hexagonal Pb<sub>3</sub>Zr<sub>5</sub> (#193), neutral missing Pb atom (VPb), 32-site supercell, μ_Pb at the Pb-rich limit by PET-OMAD-S (machine-learned potential) -> defect formation energy 2.8 eV
rhombohedral ordered In<sub>0.875</sub>Ga<sub>0.125</sub>As<sub>0.625</sub>Sb<sub>0.375</sub> (#160), neutral native As interstitial (As<sub>i</sub>), 48-atom supercell, referenced to the pure elements by r²SCAN -> defect formation energy 2.5 eV
trigonal C<sub>3</sub>Nb<sub>2</sub>TaW<sub>3</sub> (#156), neutral missing W atom (VW) (site 1 of 3), 36-atom supercell, referenced to the pure elements by HSE (remark: doubtful: it includes the strain energy of another functional's geometry) -> defect formation energy 3.8 eV
trigonal ordered Mg<sub>0.5</sub>Cd<sub>0.125</sub>Zn<sub>0.375</sub>O (#156), neutral Cu at an interstitial site (Cu<sub>i</sub>), 48-atom supercell, referenced to the pure elements by SevenNet-l3i5 (machine-learned potential) -> defect formation energy 1.9 eV
AlN<sub>2</sub>Ti<sub>3</sub> MAX phase, neutral missing N atom (VN), 48-atom supercell, referenced to the pure elements by HSE (remark: doubtful: it includes the strain energy of another functional's geometry) -> defect formation energy 3.5 eV
tetragonal ordered Zr<sub>0.5</sub>Ti<sub>0.5</sub>CuSi<sub>2</sub> (#99), neutral native Si interstitial (Si<sub>i</sub>), 32-atom supercell, referenced to the pure elements by GGA-PBEsol -> defect formation energy 0.9 eV
Pd5HgAs (P4/mmm), neutral B interstitial, 28-atom cell, from the pure elements by GGA-PBEsol -> defect formation energy 0.5 eV
orthorhombic ordered W<sub>0.75</sub>Mo<sub>0.25</sub>Ru<sub>3</sub> (#25), neutral missing Ru atom (VRu) (site 2 of 8), 32-atom supercell, referenced to the pure elements by GGA-PBEsol -> defect formation energy 3.0 eV
LaGe3 (R-3m), neutral He interstitial, 48-atom cell, Ge-rich by AM05 (remark: doubtful: it includes the strain energy of another functional's geometry) -> defect formation energy 2.3 eV
orthorhombic As<sub>3</sub>Ga<sub>5</sub>InSb<sub>3</sub> (#25), neutral missing Ga atom (VGa) (site 5 of 5), 24-atom supercell, referenced to the pure elements by PET-OMAD-S (machine-learned potential) -> defect formation energy 3.0 eV
monoclinic MoTa<sub>3</sub>W<sub>2</sub> (#6), neutral missing W atom (VW) (8-fold site), 36-atom supercell, referenced to the pure elements by r2SCAN+D3(BJ) -> defect formation energy 4.5 eV
CaCdPH (P63mc), neutral Cd vacancy, 32-atom cell, from the pure elements by PET-OMat-S (machine-learned potential) -> defect formation energy 2.7 eV
Sb2STe2, neutral S vacancy (6-fold site) in a sheet, 40-atom cell, from the pure elements by LDA (remark: doubtful: it includes the strain energy of another functional's geometry) -> defect formation energy 2.1 eV
monoclinic Ag<sub>8</sub>In<sub>3</sub>Sr<sub>3</sub> (#12), neutral missing Sr atom (VSr) (17-fold site), 28-atom supercell, referenced to the pure elements by PET-OMat-S (machine-learned potential) -> defect formation energy 2.5 eV
monoclinic CdS<sub>5</sub>SeZn<sub>5</sub> (#8), neutral Se-on-S antisite (SeS) (site 4 of 5), 36-atom supercell, referenced to the pure elements by PET-MAD-S 1.6 (machine-learned potential) -> defect formation energy 0.2 eV
tetragonal Ge<sub>2</sub>NbTi<sub>2</sub> (#127), neutral missing Ti atom (VTi), 40-atom supercell, referenced to the pure elements by GGA-PBEsol -> defect formation energy 3.2 eV
trigonal Bi<sub>2</sub>In<sub>6</sub>Ni (#157), neutral native Bi interstitial (Bi<sub>i</sub>), 27-atom supercell, referenced to the pure elements by HSE (remark: doubtful: it includes the strain energy of another functional's geometry) -> defect formation energy 0.5 eV
rhombohedral Cd<sub>4</sub>Hg<sub>3</sub>S<sub>6</sub>Se (#160), neutral missing S atom (VS) (site 1 of 6), 42-atom supercell, referenced to the pure elements by PET-OMat-S (machine-learned potential) -> defect formation energy 2.7 eV
hexagonal Ni<sub>2</sub>W (#191), neutral W-on-Ni antisite (WNi), 36-site supercell, μ_Ni at the Ni-rich limit by PET-OMat-S (machine-learned potential) -> defect formation energy 1.7 eV
tetragonal AlPd<sub>9</sub>Zr<sub>2</sub> (#123), neutral Al-on-Pd antisite (AlPd) (site 3 of 4), 24-atom supercell, referenced to the pure elements by HSE (remark: doubtful: it includes the strain energy of another functional's geometry) -> defect formation energy 1.3 eV
trigonal AgAl<sub>3</sub>Ni (#156), neutral missing Ag atom (VAg), 45-atom supercell, referenced to the pure elements by LDA (remark: doubtful: it includes the strain energy of another functional's geometry) -> defect formation energy 0.9 eV
monoclinic Al<sub>5</sub>As<sub>4</sub>In<sub>2</sub>Sb<sub>3</sub> (#8), neutral As-on-Al antisite (AsAl) (site 4 of 5), 42-atom supercell, referenced to the pure elements by HSE (remark: doubtful: it includes the strain energy of another functional's geometry) -> defect formation energy 2.2 eV
triclinic ordered SnSi<sub>2.5</sub>Ge<sub>1.5</sub>C<sub>2</sub> (#1), neutral missing Si atom (VSi) (site 2 of 5), 28-atom supercell, referenced to the pure elements by LAK (remark: doubtful: it includes the strain energy of another functional's geometry) -> defect formation energy -0.1 eV
monoclinic ordered Ga<sub>0.8</sub>Al<sub>0.2</sub>P<sub>0.6</sub>Sb<sub>0.4</sub> (#8), neutral native Ga interstitial (Ga<sub>i</sub>), 30-atom supercell, referenced to the pure elements by r²SCAN -> defect formation energy 3.0 eV
monoclinic Ag<sub>2</sub>SbSn (#11), neutral missing Sn atom (VSn), 32-atom supercell, referenced to the pure elements by r²SCAN -> defect formation energy 0.4 eV
rhombohedral La<sub>2</sub>O<sub>6</sub>VZn (#148), neutral missing La atom (Va<sub>La</sub>), 30-atom supercell, referenced to the pure elements by AM05 (remark: doubtful: it includes the strain energy of another functional's geometry) -> defect formation energy 6.0 eV
tetragonal Bi<sub>3</sub>Pd<sub>12</sub>Pt (#123), neutral Pt-on-Pd antisite (PtPd) (site 3 of 5), 32-atom supercell, referenced to the pure elements by r²SCAN -> defect formation energy 0.3 eV
Pb7S3Se3Te (Cm), neutral Se vacancy (site 2 of 3), 42-atom cell, from the pure elements by HSE -> defect formation energy 2.4 eV
monoclinic Cu<sub>2</sub>H<sub>3</sub>KO<sub>10</sub>S<sub>2</sub> (#12), neutral native S interstitial (S<sub>i</sub>), 36-atom supercell, referenced to the pure elements by GGA-PBEsol (remark: doubtful) -> defect formation energy 2.6 eV
triclinic Cd<sub>2</sub>PbTe<sub>3</sub> (#1), neutral Pb-on-Cd antisite (PbCd) (site 1 of 4), 36-atom supercell, referenced to the pure elements by HSE (remark: doubtful: it includes the strain energy of another functional's geometry) -> defect formation energy 0.7 eV
PtPd3 (I4/mmm), neutral Pd vacancy (site 1 of 2), 32-atom cell, Pd-rich by GGA-PBEsol -> defect formation energy 1.5 eV
InGa7PSb7 (Cm), neutral Sb vacancy (site 3 of 7), 32-atom cell, from the pure elements by LDA (remark: doubtful: it includes the strain energy of another functional's geometry) -> defect formation energy 2.9 eV